Sr₃Ca₅As₄ (No. 5) | SCAN+rVV10 | energy of mixing from Sr2As and Ca2As in the I4/mmm structure 44.45 meV/atom